| Compound | Symmetry | Case | Method | Calculated band gap [eV] | experimental value |
|---|---|---|---|---|---|
| rocksalt NaBr | - | (110) in-plane biaxial strain of -1.5% | r²SCAN | 5.0 | unstrained NaBr (NaCl structure, Fm-3m): band gap = 7.5 eV |
| wurtzite ZnO | P63mc | at 6 GPa | GLLB-SC | 2.4 | ZnO (P63mc) at ambient pressure: band gap = 3.44 eV |